gaseous Mo((CH3)3CNH)Cl3 / ωB97M-V//ωB97X-D3(BJ) (remark: the singlet is spin-contaminated, so the true gap may be twice this) / energy of the singlet relative to the triplet 29.8 kJ/mol